First-principles data

Task: estimate the rev-vdW-DF2 result for monoclinic PdNb2S6 (#12).
Answer: mean spacing of the layers 5.840 Å

Q: What does LDA give for tetragonal Ba4Zr3SnO12 (#123)?
A: The computed widest gap near the Fermi level is 2.527 eV and the computed gap between filled and empty levels is 2.527 eV.